First-principles data

With PBEsol molecular dynamics, we obtain for one impact of a neutral 5 eV O atom on bare monoclinic HfO2(-111) (incident along the normal, aimed at a point 0.1 Å from the highest Hf atom, on a line that passes 1.69 Å from O at the top and 0.10 Å from Hf 0.9 Å below the top, slab at 0 K) (remark: not checked against measurements; one trajectory, not a mean) a kinetic energy of the scattered O of 1.64 eV and a retained energy fraction of reflected O of 32.7 %.